Calculated properties

Crystal  System  Method  Remark  Total electron-impact ionization cross section at 100 eV [Å²]  Total electron-impact ionization cross section at 200 eV [Å²]  Total electron-impact ionization cross section at 500 eV [Å²]  Total electron-impact ionization cross section at 1000 eV [Å²]
gaseous AsCl2Br  name: bromodichloroarsine  binary-encounter-Bethe (BEB) theory on Hartree-Fock orbitals with an ωB97M-V threshold  not checked against measurements  12.5  9.49  5.37  3.20